Calculated properties

At the HSE level, Li2TaO3 in C2/c shows a theoretical Eg of 0.00 eV. At the revTPSS level, InAl3As3P in #38 (under +3% shear between [100] and [001]) shows a theoretical Eg of 1.02 eV.